Computed values

Crystal, Symmetry, Case, Theory, Remark, Result, expt.
Mg4IrCu, I422, -, HSE06, -, density of states within about 0.2 eV of the Fermi energy 0.141 states/eV per atom; polycrystalline shear modulus in the Voigt-Reuss-Hill approximation 42.26 GPa; E_Hill 105.2 GPa; elastic constant C11 106.8 GPa; elastic constant C12 61.60 GPa; elastic constant C13 35.75 GPa, -
LaCo2Ge2, I4/mmm, -, LDA, -, density of states within about 0.2 eV of the Fermi energy 0.885 states/eV per atom, -
monoclinic Zn4SSeTe2, Cm, -, LDA, -, hole effective mass (harmonic mean over directions) 0.181 m_0, -
cubic CuRuHf2, Fm-3m, -, HSE06, -, density of states within about 0.2 eV of the Fermi energy 0.503 states/eV per atom; Fermi-surface average of vF 4.156 10⁵ m/s, -
hexagonal SnSTe, P63mc, under uniaxial strain of +2% in the [1-100] direction, HSE06+D3(BJ), -, theoretical E_gap 0.00 eV, -
In2CuGa3O6, C2/m, "+3% biaxial strain in the (001) plane, other dimensions held", PBEsol, -, density of states within about 0.4 eV of the Fermi energy 0.210 states/eV per atom; energy difference ΔE with respect to the unstrained lattice 19.97 meV/atom; average in-plane stress (tensile positive) 8.200 GPa, -
tetragonal Ga5CuY, P4/mmm, -, LDA, -, average volume per atom 17.0 Å3/atom, -
B2 FeCo, Pm-3m, -, EAM (force field), without LO-TO splitting, highest phonon wavenumber at q = 0 (without LO–TO splitting) 289 cm-1, -
cubic CsO4Cl, -, -, SevenNet-l3i5 (machine-learned potential), -, enthalpy of formation -0.64 eV per atom, CsO4Cl (Pnma): formation enthalpy -443.1 kJ/mol (298 K)
orthorhombic Al3BP3Sb, Amm2, -, PET-OMat-S (machine-learned potential), -, Debye temperature ΘD from the average sound velocity 477.5 K, -
trigonal ZrAl2BaO6, P-3m1, -, MACE-MPA-0 (machine-learned potential), without LO-TO splitting, highest phonon wavenumber at q = 0 (without LO–TO splitting) 914 cm-1, -
monoclinic AgYSe2, C2/m, (010)-plane biaxial strain: +0.5%, r2SCAN, -, lattice parameter a 15.65 Å; cell length b 4.177 Å; unit-cell parameter c 7.254 Å; mass density 5.574 g/cm³; average nearest-neighbor distance 2.705 Å; shortest center-to-vertex distance in the Y coordination polyhedron 2.867 Å, "unstrained AgYSe2 (orthorhombic, AgErSe2 type, P212121): density 5.79 g/cm³ (X-ray density)"